First-principles data

crystal & space group & system & functional & mobility of electrons at 600 K by AMSET [cm²/(V s)] & mobility of electrons at 600 K by AMSET along the second-best axis [cm²/(V s)] & share of polar phonons in the pure crystal's scattering of electrons at 600 K [%] & rate at which polar phonons scatter electrons in the pure crystal at 600 K [per ps] & mobility with 10¹⁹ electrons per cm³ at 600 K by AMSET [cm²/(V s)] & conductivity with 10¹⁹ electrons per cm³ at 600 K by AMSET [S/cm] \\
\hline
PtK2S2 & Immm & temperature: 600, bands: hse06, carriers: electrons, doping: 19 & AMSET without the carriers' screening of phonons (r²SCAN's bands fitted to HSE06's, with spin-orbit coupling) & 6 & 6 & 97 & 385.4 & 6 & 9 \\